First-principles data

Q: What does evGW0@r²SCAN give for Ba2CN2BrI (#1)?
A: The calculated band gap is 5.67 eV.

Task: estimate the DFT-PBEsol result for CsRbO2Cl (#8).
Answer: volume 28.4 Å³ per atom

Task: estimate the DFT-r2SCAN result for La3Ga3Ge (#44).
Answer: lattice constant a 4.220 Å, lattice constant b 4.533 Å and lattice constant c 19.08 Å

Task: estimate the MACE-MPA-0+D3(BJ) (machine-learned potential) result for ZrTeS4 (P2/m).
Answer: shear modulus (Hill average) 16.10 GPa, Young's modulus (Hill average) 41.48 GPa and Poisson's ratio (Hill average) 0.288